First-principles data

[rev-vdW-DF2] ScNbCo2Sb2 (space group R3m), Ti substituting for Sc, 1 in 4 (remark: doubtful: it includes the strain energy of another functional's geometry): substitutional energy = 1.17 eV
[r2SCAN meta-GGA] Zr3Ag3In2 (space group Pmm2), zinc substituting for indium (ZnIn) (site 2 of 2), 1/8 substitution (remark: doubtful: it includes the strain energy of another functional's geometry): substitutional energy = 0.57 eV
[GGA-PBEsol] YScTa2O8 (space group P2), Nb substituting for Ta (site 1 of 2), 1 in 4: substitutional energy = 0.52 eV
[PET-OMat-S (machine-learned potential)] Nb3Ir (space group Pm-3n), W substituting for Nb, 1 in 24: substitutional energy = 0.52 eV
[r2SCAN meta-GGA] Cd2Zn2S3Se (space group P3m1), mercury substituting for zinc (HgZn) (site 1 of 2), 1/8 substitution (remark: doubtful: it includes the strain energy of another functional's geometry): substitutional energy = 1.41 eV
[MACE-MPA-0 (machine-learned potential)] hcp cobalt, substitutional palladium impurity (PdCo), 1/36 substitution: substitutional energy = 0.45 eV
[MACE-MPA-0 (machine-learned potential)] nickel carbide (space group R-3c), platinum substituting for nickel (PtNi), 1/24 substitution: substitutional energy = 0.46 eV
[MACE-MPA-0 (machine-learned potential)] Ca3PI3 (space group I4132), Se substituting for I, 1 in 12: substitutional energy = 0.36 eV
[GGA-PBEsol] PtSeTe (space group P3m1), arsenic substituting for selenium (AsSe), 1/9 substitution: substitutional energy = 0.13 eV
[GGA-PBE] V3Co (space group Pm-3n), aluminum substituting for cobalt (Al(Co)), 1/8 substitution: substitutional energy = 0.37 eV
[SevenNet-0 (machine-learned potential)] Be3ZnO4 (space group Amm2), Cl substituting for O (next to 4 Be), 1 in 16: substitutional energy = 3.72 eV
[DFT-LDA] CuPt-ordered GaAlAs2 (space group R3m), silicon substituting for gallium (SiGa), 1/7 substitution (remark: doubtful: it includes the strain energy of another functional's geometry): substitutional energy = 1.48 eV
[GGA-PBEsol] titanium orthosilicate (space group F-43m), antimony substituting for silicon (SbSi), 1/4 substitution: substitutional energy = 6.18 eV
[GGA-PBEsol] Ir2NbVO8 (space group Pmmm), N substituting for O (next to 1 Ir and 2 Nb), 1 in 16: substitutional energy = 2.75 eV
[GGA-PBE] Cu3BiS3 (space group P2_12_12_1), lead substituting for bismuth (PbBi), 1/4 substitution: substitutional energy = -0.28 eV
[r2SCAN meta-GGA] HfZr3N4 (space group Pm-3m), C substituting for N (next to 6 Zr), 1 in 32 (remark: doubtful): substitutional energy = 1.61 eV